DFT results

Q: What does r2SCAN+rVV10 give for CdSnO2 (P4mm)?
A: The hole mass (harmonic mean over directions) is 0.768 m_e.

Q: What does r2SCAN give for NiLi6B4O10 (P-1, no. 2)?
A: The net moment is 0.10 μB/atom.

Task: estimate the PET-OMAD-S (machine-learned potential) result for In9ScLu2 (P-3m1, no. 164) (ε_biax = -1.6% in the (11-20) plane).
Answer: energy relative to the unstrained cell 3.541 meV/atom and mean in-plane stress, positive in tension -1.619 GPa

Task: estimate the PBE result for ZnSiN2 (P3m1, no. 156) (ε_biax = +0.75% in the (0001) plane).
Answer: lattice constant a 3.096 Å, lattice constant c 5.255 Å, density 4.626 g/cm³, mean distance to the nearest neighbour 1.797 Å, shortest distance from Zn to its first shell of neighbours 1.963 Å and longest distance from Zn to its first shell of neighbours 2.128 Å